Calculated properties

At the r2SCAN+rVV10 level, a neutral Zn vacancy in Zn2Sn2SbP3 (space group C2) (Zn-rich) shows an E_f of 2.23 eV.
According to r2SCAN, a neutral Mg-site vacancy (VMg) in Pt7Mg12Ca2 (space group P-6) (at the Mg-rich extreme) has an E_f of 1.84 eV.